DFT results

crystal; system; method; remark; result
O-deficient site (V_O) with added S close to the a-Al2O3/a-InGa3Zn2O8 interface; 0.3 angstroms inside the InGa3Zn2O8 (amorphous) from interface 1; TASK; "one site in one model; one charge is only metastable; the glass itself may hold the carrier; includes a wider rearrangement of the stack; the same calculation in HSE06 missed its lab check"; transition level above valence band of amorphous InGa3Zn2O8 (+1/0) -0.43 eV
O-deficient site (V_O) with added S close to the a-HfO2/a-InGa3Zn2O8 interface; 0.2 angstroms inside the HfO2 (amorphous) from interface 1; r²SCAN; "one site in one model; one charge is only metastable; the glass itself may hold the carrier; includes a wider rearrangement of the stack; the same calculation in HSE06 missed its lab check"; "transition level above valence band of amorphous InGa3Zn2O8 (+4/0) 1.85 eV; transition level above valence band of amorphous InGa3Zn2O8 (+2/+1) 2.44 eV"